DFT results

compound	symmetry	case	method	remark	surface energy [J/m²]
IrRuMgGe(110) surface	F-43m, No. 216	6.4 Å thick film	DFT-LDA	doubtful: it includes the strain energy of another functional's geometry	2.08